DFT results

Compound; Space group; Method; Magnetic moment [μB per atom]
CaAu₃Al₂; P6/mmm, No. 191; r2SCAN; 0.00
Ag₄SO₄; F-43m, No. 216; r2SCAN+D4; 0.00